Computed values

HSE06 on r2SCAN+rVV10 geometries predicts that tetragonal (P42/nmc) ZrO2 with Y on 6.25% of the cation sites and Ta on 6.25% of the cation sites (clamped to the polar phase's (001) plane at -2% biaxial strain, in its own lowest orientation, one quasi-random Zr28Y2Ta2O64 cell) (remark: the same calculation in r2SCAN+rVV10 missed its lab check) has a total energy relative to the ferroelectric orthorhombic (Pca2_1) film of 11.1 meV per formula unit.
HSE06 on r2SCAN+rVV10 geometries predicts that Mg-doped antipolar orthorhombic Pbca Hf₀.₅Zr₀.₅O₂ with 3.12% Mg on the cation sites and 1.56% charge-compensating O vacancies on the O sites (in-plane cell vectors of the polar phase's (001) plane scaled by -2% biaxial strain, own orientation of lowest energy, one special quasi-random Zr₁₆Hf₁₅MgO₆₃ cell) (remark: not checked against measurements) has a total energy relative to the ferroelectric orthorhombic (Pca2_1) film of -42.4 meV per formula unit.
r2SCAN+rVV10 predicts that monoclinic (P21/c) Hf0.5Zr0.5O2 (clamped to the polar phase's (001) plane at -3% biaxial strain, in its own lowest orientation, one quasi-random Hf16Zr16O64 cell) (remark: not checked against measurements) has a total energy relative to the ferroelectric orthorhombic (Pca2_1) film of -32.4 meV per formula unit.
HSE06 on r2SCAN+rVV10 geometries predicts that HfO₂ in the tetragonal P42/nmc structure with Sr replacing 3.12% of the cations, charge-balanced by vacancies on 1.56% of the O sites (in-plane cell vectors of the polar phase's (111) plane scaled by +3% biaxial strain, own orientation of lowest energy, one special quasi-random Hf₃₁SrO₆₃ cell) (remark: the same calculation in r2SCAN+rVV10 missed its lab check; the tetragonal cell is distorted, and is tetragonal only on average) has a total energy relative to the ferroelectric orthorhombic (Pca2_1) film of 15.4 meV per formula unit.